{"formula": "IrBa3O6", "sg": "#14", "xc": "r2SCAN+rVV10", "heat of formation [eV/atom]": -2.32}
{"formula": "purple plague (AuAl2)", "sg": "Fm-3m", "xc": "revTPSS", "heat of formation [eV/atom]": -0.34, "observed": "formation enthalpy = -30.2 kcal/mol (298 K)"}
{"formula": "ScZn4Mg11S16", "sg": "#139", "xc": "GGA-PBEsol", "heat of formation [eV/atom]": -1.28}
{"formula": "Hf2Lu4C4O", "sg": "#164", "xc": "r²SCAN", "heat of formation [eV/atom]": -1.25}
{"formula": "Fe2Ba2GeO7", "sg": "#19", "xc": "r2SCAN+U", "heat of formation [eV/atom]": -2.35}
{"formula": "TaAu2AgSe4", "sg": "#111", "xc": "r2SCAN+rVV10", "heat of formation [eV/atom]": -0.34}
{"formula": "Ru2HfSi2", "sg": "#139", "xc": "r²SCAN", "heat of formation [eV/atom]": -0.78}
{"formula": "Mo6O17", "sg": "#164", "xc": "r2SCAN+rVV10", "heat of formation [eV/atom]": -2.09}
{"formula": "Sr5BaO6", "sg": "#12", "xc": "r²SCAN", "heat of formation [eV/atom]": -2.92}
{"formula": "Ti2Sc2O5Se2", "sg": "#139", "xc": "r²SCAN", "heat of formation [eV/atom]": -2.95}
{"formula": "CdAgAsS3", "sg": "#95", "xc": "HSE", "heat of formation [eV/atom]": -0.34}
{"formula": "V2PaSi2C", "sg": "#139", "xc": "r²SCAN", "heat of formation [eV/atom]": -0.35}
{"formula": "Rb3Sc7Zr3S15", "sg": "Cm", "xc": "r²SCAN", "heat of formation [eV/atom]": -2.01}
{"formula": "Tl2Ti3B4", "sg": "#166", "xc": "r²SCAN", "heat of formation [eV/atom]": -0.68}
{"formula": "VUCsO6", "sg": "#14", "xc": "r²SCAN", "heat of formation [eV/atom]": -2.94}
{"formula": "Ta8CuK7O24", "sg": "#99", "xc": "r2SCAN+U", "heat of formation [eV/atom]": -2.92}